[r2SCAN with semicore states] non-crystalline In2O3, In atom (bonded to 6 O at 2.08 to 2.54 Å), pristine, quenched model 1 (remark: such values missed their lab check, which had only other elements; a learned potential made the glass; the sign means little, as η is near 1): ¹¹⁵In NQCC (C_Q) = -144 MHz
[r²SCAN] amorphous InGaZnO_x (In/Ga/Zn molar ratio 5/1/3), In atom (neighbours O at 2.04, 2.20, 2.21, 2.35 and 2.43 Å; H at 1.89 Å; nearest metal Zn at 3.18 Å; 1.89 Å from the defect) at an O vacancy holding one H (charge +1; as H on metal; the missing O was bonded to 3 In and 1 Zn; nearest metals Zn at 1.6 Å, In at 2.1 Å, In at 2.6 Å, Zn at 3.0 Å and In at 3.0 Å) (remark: such values missed their lab check, which had only other elements; a learned potential made the glass): ¹¹⁵In NQCC (C_Q) = -282 MHz, η_Q = 0.68
[r2SCAN with semicore states] non-crystalline InGaZnO4, In atom (bonded to 6 O at 2.17 to 2.36 Å), pristine, quenched model 1 (remark: such values missed their lab check, which had only other elements; a learned potential made the glass; the sign means little, as η is near 1): ¹¹⁵In NQCC (C_Q) = 122 MHz
[HSE06 on r2SCAN geometries] amorphous InGaZnO_x (In/Ga/Zn molar ratio 2/1/1), In atom (with a share of the trapped electrons; neighbours O at 2.14, 2.16 and 2.22 Å; nearest metal In at 2.72 Å; 3.39 Å from the defect) at interstitial H (charge -1; as a hydroxyl; nearest metals Zn at 2.5 Å, Zn at 2.6 Å, Ga at 2.7 Å, In at 2.8 Å and Ga at 3.0 Å) (remark: such values missed their lab check, which had only other elements; a learned potential made the glass; the structure isn't a minimum in HSE06; metals trap two of the electrons, and in HSE06 such forms are almost never as stable as charge +1; includes a lasting rearrangement of the glass): ¹¹⁵In NQCC (C_Q) = -338 MHz, η_Q = 0.54
[r²SCAN] amorphous InGaZnO_x (In/Ga/Zn molar ratio 10/1/1), In atom (bonded to 5 O at 2.11 to 2.23 Å), pristine, quenched model 1 (remark: such values missed their lab check, which had only other elements; a learned potential made the glass): ¹¹⁵In NQCC (C_Q) = 180 MHz, η_Q = 0.64
[HSE06 on r2SCAN geometries] amorphous InGaZnO_x (In/Ga/Zn molar ratio 2/1/2), In atom (bonded to 6 O at 2.08 to 2.40 Å), pristine, quenched model 2 (remark: such values missed their lab check, which had only other elements; a learned potential made the glass): ¹¹⁵In NQCC (C_Q) = 267 MHz
[r²SCAN] amorphous In-Ga oxide (In:Ga = 1:1), In atom (bonded to 5 O; to 6 O without the defect; 2.35 Å from the defect) at an O vacancy (charge +2; the missing O was bonded to 2 In and 1 Ga; nearest metals In at 2.1 Å, In at 2.4 Å, Ga at 2.6 Å, Ga at 3.6 Å and In at 3.7 Å) (remark: such values missed their lab check, which had only other elements; a learned potential made the glass; includes a lasting rearrangement of the glass): ¹¹⁵In NQCC (C_Q) = 209 MHz, η_Q = 0.38
[HSE06 on r2SCAN geometries] amorphous In-Ga-Zn oxide (In:Ga:Zn = 2:2:1), In atom (bonded to 6 O; 3.37 Å from the defect) at interstitial H (charge -1; as a hydroxyl; nearest metals Ga at 2.7 Å, In at 2.7 Å, In at 2.8 Å, In at 2.9 Å and In at 3.1 Å) (remark: such values missed their lab check, which had only other elements; a learned potential made the glass; metals trap two of the electrons, and in HSE06 such forms are almost never as stable as charge +1): ¹¹⁵In NQCC (C_Q) = 253 MHz
[r²SCAN] amorphous oxide of In and Ga in the atomic ratio 3:1, In atom (bonded to 5 O and 1 H; to 5 O without the defect; 1.97 Å from the defect) at an O vacancy holding one H (charge +1; as H on metal; the missing O was bonded to 3 In and 1 Ga; nearest metals In at 2.0 Å, In at 2.2 Å, In at 2.3 Å, Ga at 2.9 Å and In at 3.7 Å) (remark: such values missed their lab check, which had only other elements; a learned potential made the glass): ¹¹⁵In NQCC (C_Q) = 200 MHz, η_Q = 0.74
[LAK on r2SCAN geometries] amorphous InGaZnO_x (In/Ga/Zn molar ratio 4/2/3), In atom (bonded to 6 O; 3.86 Å from the defect) at an O vacancy holding two H (charge +2; as one H on metal and a hydroxyl; the missing O was bonded to 2 In and 2 Ga; nearest metals Ga at 1.8 Å, Ga at 2.2 Å, In at 2.4 Å, In at 2.5 Å and Zn at 3.5 Å) (remark: such values missed their lab check, which had only other elements; a learned potential made the glass): ¹¹⁵In NQCC (C_Q) = -236 MHz
[HSE06 on r2SCAN geometries] amorphous oxide of In and Ga in the atomic ratio 2:1, In atom (bonded to 4 O and 1 H; to 6 O without the defect; 2.14 Å from the defect) at an O vacancy holding two H (charge 0; as two H on metals; the missing O was bonded to 4 In; nearest metals In at 2.1 Å, In at 2.2 Å, In at 2.6 Å, In at 2.6 Å and In at 3.5 Å) (remark: such values missed their lab check, which had only other elements; a learned potential made the glass): ¹¹⁵In NQCC (C_Q) = 218 MHz
[r²SCAN] amorphous InGaZnO_x (In/Ga/Zn molar ratio 1/1/4), In atom (bonded to 5 O at 2.05 to 2.23 Å), pristine, quenched model 3 (remark: such values missed their lab check, which had only other elements; a learned potential made the glass; the sign means little, as η is near 1): ¹¹⁵In NQCC (C_Q) = 244 MHz, η_Q = 0.98
[LAK on r2SCAN geometries] amorphous In-Ga-Zn oxide (In:Ga:Zn = 3:1:2), In atom (bonded to 6 O; to 7 O without the defect; 2.47 Å from the defect) at an O vacancy holding one H (charge +1; as H on metal; the missing O was bonded to 2 In, 1 Ga and 1 Zn; nearest metals Zn at 2.0 Å, In at 2.1 Å, Ga at 2.3 Å, In at 2.5 Å and Zn at 3.2 Å) (remark: such values missed their lab check, which had only other elements; a learned potential made the glass): ¹¹⁵In NQCC (C_Q) = 234 MHz
[HSE06 on r2SCAN geometries] amorphous InGaZnO_x (In/Ga/Zn molar ratio 5/1/6), In atom (bonded to 6 O; to 5 O without the defect; 3.75 Å from the defect) at an O vacancy (charge 0; the missing O was bonded to 3 In; nearest metals In at 1.3 Å, In at 2.2 Å, In at 3.0 Å, Zn at 3.3 Å and In at 3.3 Å) (remark: such values missed their lab check, which had only other elements; a learned potential made the glass; includes a lasting rearrangement of the glass): ¹¹⁵In NQCC (C_Q) = 207 MHz
[r²SCAN] amorphous In-Ga-Zn oxide (In:Ga:Zn = 1:1:2), In atom (bonded to 6 O; 3.70 Å from the defect) at interstitial H (charge -1; as H on metal; nearest metals Zn at 1.7 Å, Zn at 1.8 Å, Ga at 2.2 Å, Zn at 2.9 Å and Zn at 3.1 Å) (remark: such values missed their lab check, which had only other elements; a learned potential made the glass; usually not the lowest form at this charge; includes a lasting rearrangement of the glass): ¹¹⁵In NQCC (C_Q) = 354 MHz, η_Q = 0.74
[HSE06 on r2SCAN geometries] amorphous InGaZnO_x (In/Ga/Zn molar ratio 3/2/1), In atom (neighbours O at 2.06, 2.08, 2.12, 2.54 and 2.54 Å; H at 1.74 Å; nearest metal Zn at 3.03 Å; 1.74 Å from the defect) at interstitial H (charge -1; as H on metal; nearest metals In at 1.7 Å, In at 2.0 Å, Ga at 2.6 Å, Ga at 2.7 Å and Ga at 3.5 Å) (remark: such values missed their lab check, which had only other elements; a learned potential made the glass; usually not the lowest form at this charge): ¹¹⁵In NQCC (C_Q) = -272 MHz, η_Q = 0.81
[LAK on r2SCAN geometries] amorphous InGaZnO_x (In/Ga/Zn molar ratio 1/3/2), In atom (bonded to 5 O at 2.03 to 2.40 Å), pristine, quenched model 1 (remark: such values missed their lab check, which had only other elements; a learned potential made the glass): ¹¹⁵In NQCC (C_Q) = -266 MHz
[LAK on r2SCAN geometries] amorphous In-Ga-Zn oxide (In:Ga:Zn = 4:1:1), In atom (bonded to 5 O; 2.92 Å from the defect) at an O vacancy holding two H (charge +2; as one H on metal and a hydroxyl; the missing O was bonded to 3 In and 1 Ga; nearest metals In at 2.2 Å, In at 2.2 Å, In at 2.3 Å, Ga at 2.4 Å and In at 3.1 Å) (remark: such values missed their lab check, which had only other elements; a learned potential made the glass): ¹¹⁵In NQCC (C_Q) = -140 MHz
[HSE06 on r2SCAN geometries] amorphous oxide of In and Zn in the atomic ratio 1:3, In atom (with a share of the trapped electrons; neighbours O at 2.08, 2.16 and 2.20 Å; nearest metal Zn at 2.57 Å; 4.0 Å from the defect) at interstitial H (charge -1; as a hydroxyl; nearest metals Zn at 2.2 Å, Zn at 2.3 Å, Zn at 2.4 Å, Zn at 2.6 Å and In at 2.8 Å) (remark: such values missed their lab check, which had only other elements; a learned potential made the glass; it may ionize in a larger cell; metals trap two of the electrons, and in HSE06 such forms are almost never as stable as charge +1): ¹¹⁵In NQCC (C_Q) = -419 MHz, η_Q = 0.60